Simulation summary

Ta2RuRh [Fm-3m, no. 225]; r²SCAN; volume per atom: 15.9 A^3/atom
Sn2Si3C4Ge [R3m, no. 160]; MS-PBEl; volume per atom: 14.6 A^3/atom
SrNiCuSi [R3m]; r²SCAN; volume per atom: 18.9 A^3/atom
HfAl2Mn3 [P4/mmm]; rMS-RPBEl; volume per atom: 15.1 A^3/atom